Simulation summary

Calculations on FeTi2S4 (iron titanium sulfide) (C2/m, #12) (at 2 GPa) with GGA-PBEsol yield a volume of 14.4 Å3/atom. Calculations on NaLaIn2Cl6 (sodium lanthanum indium chloride) (R3, #146) with B3PW91 yield a volume of 33.4 Å3/atom.